Within r2SCAN+SOC, a neutral vacancy on the Pd sublattice (V_Pd) in Mo1 Pd1 Ti2 in Fm-3m, No. 225 (simulation box of 32 atoms) is found to have a density of electronic states g(E) within roughly 0.4 eV on either side of the Fermi level of 0.591 states/eV per atom.
Neutral Zn on the Ga site (Zn_Ga) (5-fold site) in Ga3 Ge1 Sr2 Zn4 in C222, No. 21 (simulation box of 30 atoms) was studied in r2SCAN meta-GGA, where its density of electronic states g(E) within roughly 0.4 eV on either side of the Fermi level equals 0.356 states/eV per atom.